First-principles data

* InAl7N8 (Cm), interstitial Ru, an ordered alloy: r²SCAN (remark: this charge state isn't settled) Bader charge of the Ru atom (defect charge +3) 0.75 e, Bader charge of the Ru atom (defect charge +2) 0.40 e, Bader charge of the Ru atom (defect charge +1) -0.03 e, Bader charge of the Ru atom (defect charge -1) -0.96 e, Bader charge of the Ru atom (defect charge -2) -1.41 e
* gas-phase ion-pair formation e⁻ + Co(allyl)(CO) → Co(allyl)⁻ + CO⁺ + e⁻: r2SCAN-D4//ωB97X-D3(BJ) (remark: not checked against measurements; the double hybrid and the other functionals disagree; a ground state's spin is unsure) thermochemical threshold energy at 0 K 15.38 eV
* W_Al substitution at the Σ3 (112)[11̄0] STGB in CsCl-type RuAl, GB solute coverage = 1.15 atoms nm⁻²: RPBE (remark: not checked against measurements) segregation energy from the same sort of site in bulk RuAl (negative if bound) (most stable site) -0.30 eV
* gas-phase ion-pair formation e⁻ + TaCl(NMe2) → TaCl⁺ + NMe2⁻ + e⁻: CCSD(T)//ωB97X-D3(BJ) (remark: not checked against measurements; a ground state's spin is unsure) thermochemical threshold energy at 0 K 11.33 eV
* interstitial O in amorphous In-Zn-O with an In/Zn atomic ratio of 5/1, charge 0, as a peroxide ion, with O bonded to In at 2.12 Å, In at 2.19 Å, and O bonded to In at 2.18 Å, In at 2.42 Å: r²SCAN (remark: a learned potential made the glass) O-O bond length 1.481 Å, highest harmonic wavenumber of the defect's atoms, with the host held 886 cm-1, mean Bader charge of that O -0.72 e
* electron-impact fragmentation of TeO₂F gas into the cation TeO₂⁺ and the atomic anion F⁻: B2GP-PLYP-D3(BJ)//ωB97X-D3(BJ) (remark: not checked against measurements) thermochemical threshold energy at 0 K 9.72 eV
* amorphous organosilicate dielectric (SiCOH) averaging 0.33 methyl groups per silicon atom (simulated as Si₃₀C₁₀O₅₅H₃₀), reaction Si-CH3 + HF → Si-F + CH4 of one molecule with one Si-CH3 bond, at the transition state for a single 1.83 Å bond selected for its low TS energy, attacked Si coordinated by 3 O and 1 C, leaving C by 3 H and 1 Si at 109°, 111° and 113° to that bond: r2SCAN+rVV10 (remark: the glass is a bond-switching model) Bader charge of the attacked Si 3.20 e, Bader charge of the leaving C -0.76 e, Bader charge of the molecule's F -0.79 e, Bader charge of the transferred H 0.49 e
* glassy SiO₂, reaction Si-O + HBr → Si-Br + H-O of one molecule with one Si-O bond, at one 1.62 Å bond picked for a low product, with the attacked Si bonded to 4 O, and the leaving O to 2 Si at an angle of 143° to the bond, in the product: r2SCAN+rVV10 (remark: a learned potential made the glass) Bader charge of the attacked Si 3.14 e, Bader charge of the leaving O -1.49 e, Bader charge of the molecule's Br -0.68 e, Bader charge of the transferred H 0.68 e
* clean (100) surface of silicon with p(2×2) ordering of buckled dimers, surface Si atom (bonded to 3 Si, and to I of the adsorbate; 0.4 Å below the adsorbate-free surface's top heavy atom; one of 2 alike) beside intact adsorbed HfI4, θ = 0.85 nm⁻²: PBEsol ΔSCF on r2SCAN+rVV10 geometries (remark: its lab check passed, but had no case like this) core-level Si 2p3/2 binding energy (from the vacuum level of the adsorbate-free surface, calibrated to one measured line) 105.03 eV, core-level Si 2p3/2 binding-energy shift (relative to the substrate's own line) 0.69 eV
* Aurivillius-phase strontium bismuth tantalate (Cmc2₁), In_Sr: r2SCAN with HSE06 band edges + a polaron self-interaction correction (remark: a charge may not be stable; such peaks were too low in GaN; this method missed its lab check on levels) emission peak if radiative (hole capture at charge 0) 1.91 eV
* the reaction CH3NH2* → CH3NH* + H* on Ni(111): rev-vdW-DF2 (remark: this method missed its lab check) activation barrier from the adsorbed reactant 1.23 eV, energy of the transition state relative to the gas-phase reactant 0.08 eV
* bare Ru(0001), reaction HfCp(NMe2)3 → C11H22HfN3* + H* (by C-H scission; HfCp(NMe2)3 = (cyclopentadienyl)tris(dimethylamido)hafnium) at a full inhibitor layer of butylamine (bound by BuNH2 → C4H10N* + ½ H2; 2.5 per nm²), less one molecule per cell,, 1.57 nm² cell: r2SCAN+rVV10 (remark: not checked against measurements) reaction energy (from the separated reactants to the adsorbed products) -2.00 eV
* surface-bound NH₃ on the mixed Al/Co-terminated (110) plane of CoAl, surface cell area 0.91 nm²: r2SCAN+rVV10//rev-vdW-DF2 (remark: not checked against measurements; a forced packing, past saturation; the slab's lower magnetic state isn't used) mean adsorption energy per adsorbate (negative if bound) (7.7 per nm²) -0.51 eV, mean adsorption energy per adsorbate (negative if bound) (8.8 per nm²) -0.40 eV
* Mo(110)-(2×1) with 0.5 ML of O in threefold hollow sites, surface Mo atom (bonded to O and 10 Mo, and to C and In of the adsorbate; 1.1 Å below the adsorbate-free surface's top heavy atom) beside reacted InMe3 (split into CH3In (on Mo) and 2 × CH3 (on Mo)), θ = 0.89 nm⁻²: RPBE ΔSCF on r2SCAN+rVV10 geometries (remark: its lab check passed, but had no case like this; other products may be lower) core-level Mo 3d5/2 binding energy (from the Fermi level, calibrated to one measured line) 228.04 eV, core-level Mo 3d5/2 binding-energy shift (relative to the substrate's own line) 0.15 eV
* clean Si(001)-(2×1) with one As atom in the nearest equivalent top-layer site not bonded to the reaction site, reaction SiH3CH3(g) → SiH2CH3* + H* (dissociative adsorption) at the two atoms of one dimer (bare Si and bare Si), 2.36 nm² surface cell: rev-vdW-DF2//r2SCAN+rVV10 (remark: r2SCAN+rVV10 missed its lab check on barriers) activation barrier (from the adsorbed state) 0.32 eV, transition-state energy (relative to the separated reactants) -0.16 eV, reverse barrier 2.00 eV
* amorphous InGaZnO4 of low density (5.24 g/cm³), Ga atom (bonded to 4 O at 1.80 to 1.91 Å), defect-free, quenched sample 5: LAK on r2SCAN geometries (remark: such values missed their lab check; a learned potential made the glass) quadrupole coupling C_Q of ⁷¹Ga 18.2 MHz
* vacancy-compensated Ga-doped Pca2₁ Hf₀.₅Zr₀.₅O₂, Ga on 6.25% of cation sites and vacancies on 1.56% of O sites, film orientation (111), biaxial strain 0%, one Hf₁₅Zr₁₅Ga₂O₆₃ SQS, switching path: uniform, via tetragonal: r²SCAN (remark: not checked against measurements; the tetragonal structure is distorted) switching barrier 41.6 meV per formula unit, energy of the reversed state relative to the start, with the dopants left in place 33.1 meV per formula unit, spontaneous polarization (half the charge switched along c) 42.3 μC/cm²
* gallium zinc oxide (amorphous, 1 Ga per 1 Zn), O atom (bonded to 2 Ga and 1 Zn; 3.05 Å from the defect) at an O vacancy (charge +2; the missing O was bonded to 1 Ga and 2 Zn; nearest metals Ga at 1.8 Å, Zn at 2.1 Å, Zn at 2.2 Å, Ga at 3.2 Å and Zn at 3.5 Å): r²SCAN (remark: not checked against measurements; a learned potential made the glass; without the cell's charged background, about 0.2 eV higher per unit of positive charge; with the core hole its sign may differ) initial-state O 1s binding-energy shift (relative to its element's mean in the defect-free film) -0.29 eV, initial-state O 1s binding-energy shift (relative to the same atom without the defect) -0.29 eV
* wurtzite GaN co-doped with Ca (16.7% of cation sites) and Ta (8.33% of cation sites), unstressed, one Ga₃₆Ca₈Ta₄N₄₈ SQS, uniform polarity inversion across the flat-layer hexagonal state: r²SCAN (remark: the same calculation in r2SCAN+rVV10 missed its lab check; real films switch at far lower fields) intrinsic coercive field from the path's steepest slope (forward) 34.4 MV/cm, intrinsic coercive field from the path's steepest slope (backward) 32.8 MV/cm
* amorphous In-Ga-Zn-O (In:Ga:Zn = 5:1:3), Zn atom (neighbours O at 1.93, 1.96, 1.99 and 2.00 Å; nearest metal Zn at 2.94 Å; 2.61 Å from the defect) at interstitial H (charge +1; as a hydroxyl; nearest metals Zn at 2.6 Å, In at 2.8 Å, Zn at 2.8 Å, In at 2.9 Å and Ga at 3.0 Å): LAK on r2SCAN geometries (remark: such values missed their lab check; a learned potential made the glass; includes a lasting rearrangement of the glass) quadrupole coupling C_Q of ⁶⁷Zn 17.4 MHz, field-gradient asymmetry η 0.78
* rutile GeO2 (P42/mnm), N on O's site next to a vacancy of O, charge +2, spin 1/2, about C2v symmetry, nucleus: O with 3 Ge at 1.87 to 1.93 Å, 2.77 Å from the atom with the most spin, mean of 4 alike: HSE principal ¹⁷O hyperfine value (smallest in size) 0.95 MHz, principal ¹⁷O hyperfine value (middle in size) 1.21 MHz, principal ¹⁷O hyperfine value (largest in size) -4.14 MHz, core-polarization part of the isotropic ¹⁷O hyperfine coupling 1.04 MHz
* amorphous In-Ga-Zn-O (In:Ga:Zn = 1:1:2), In atom (neighbours O at 2.11, 2.12, 2.13, 2.21 and 2.32 Å; nearest metal Zn at 3.10 Å; 2.49 Å from the defect) at an O vacancy (charge +1; the missing O was bonded to 2 In and 2 Zn; nearest metals Zn at 1.8 Å, In at 2.2 Å, In at 2.5 Å, Zn at 2.6 Å and Ga at 3.3 Å): HSE06 on r2SCAN geometries (remark: a learned potential made the glass; this form is never the stable one in HSE06) net s spin on the atom (in its PAW sphere) 0.016 electrons, net p spin on the atom (in its PAW sphere) 0.009 electrons, net d spin on the atom (in its PAW sphere) 0.005 electrons
* gas-phase dissociation HfCpBr → HfBr + Cp: CCSD(T)//ωB97X-D3(BJ) (remark: not checked against measurements; a ground state's spin is unsure) bond dissociation energy at 0 K 4.64 eV
* F_O in amorphous In-Ga-Zn-O (In:Ga:Zn = 3:2:1), O site, pre-defect bonds 1.86/1.95 Å to Ga and 2.15 Å to In, EF = EC, vs. ½F₂ and ½O₂: HSE (remark: a learned potential made the glass; not checked against measurements; one site in one model) formation energy (charge -1) 0.85 eV
* gas-phase dissociation AlH(iPr) → Al(iPr) + H: PBE0-D3(BJ)//ωB97X-D3(BJ) (remark: not checked against measurements) bond dissociation energy at 0 K 2.05 eV
* Hf_Al at the 180° (213̄0) domain wall in wurtzite AlN, IDB* with kinks every 2½ cells, wall stepping by motion of these kinks, +2% biaxial strain perpendicular to the polar axis, charge state +1, one defect per 82 Å² of wall area: HSE06 on r2SCAN+rVV10 geometries (remark: not checked against measurements) barrier for the same area of wall without the defect 0.824 eV
* tetragonal (P42/nmc) ZrO2 with Ba on 3.12% of the cation sites and Ta on 6.25% of the cation sites, stress-free, one quasi-random Zr29Ta2BaO64 cell: r2SCAN+rVV10 effective coordination number of Ta 5.2, mean bond length of Ta 1.968 Å, effective coordination number of Zr 6.5, mean bond length of Zr 2.148 Å, effective coordination number of Ba 7.9, mean bond length of Ba 2.528 Å
* magnesium–platinum neutral-atom pair in isolation, Φ = V/VC, with VC the bare-nucleus Coulomb repulsion, lowest electronic state found: scalar-relativistic r2SCAN (remark: not checked against measurements) screening function (0.25 Å apart) 0.164, screening function (0.3 Å apart) 0.126, screening function (0.35 Å apart) 0.0987, screening function (0.4 Å apart) 0.0788, screening function (0.45 Å apart) 0.0633, screening function (0.5 Å apart) 0.0511
* the gas-phase oxidative addition RhCl(CO) + CH3OH → RhH(CH3O)Cl(CO): ωB97X-D3(BJ) activation entropy at 298 K and 1 bar (from separated reactants, singlet path) -162.5 J/(mol K), zero-point contribution to the activation enthalpy (from separated reactants, singlet path) -6.5 kJ/mol
* gaseous NH2, name: amino radical: r2SCAN-D4//ωB97X-D3(BJ) adiabatic ionization energy 11.08 eV
* gallium zinc oxide (amorphous, 5 Ga per 1 Zn), Ga atom (neighbours O at 1.87, 1.88, 1.89 and 1.89 Å; nearest metal Ga at 2.92 Å; 1.98 Å from the defect) at an O vacancy (charge +1; the missing O was bonded to 2 Ga and 1 Zn; nearest metals Ga at 1.9 Å, Ga at 2.0 Å, Zn at 2.5 Å, Ga at 3.0 Å and Ga at 3.2 Å): LAK on r2SCAN geometries (remark: not checked against measurements; a learned potential made the glass; the isotropic part lacks core polarization; this form is never the stable one in HSE06) isotropic ⁶⁹Ga hyperfine coupling 380 MHz, principal ⁶⁹Ga hyperfine value (smallest in size) 357 MHz, principal ⁶⁹Ga hyperfine value (middle in size) 358 MHz, principal ⁶⁹Ga hyperfine value (largest in size) 425 MHz
* β-silicon nitride (P6₃/m), Ga_Si, charge 0, spin 1/2, about Cs symmetry, nucleus: Si with 4 N at 1.68 to 1.76 Å, 3.48 Å from the atom with the most spin, mean of 2 alike: HSE (remark: the isotropic part lacks core polarization) isotropic ²⁹Si hyperfine coupling a 4.66 MHz, axial ²⁹Si hyperfine coupling b (A∥ = a + 2b) -0.37 MHz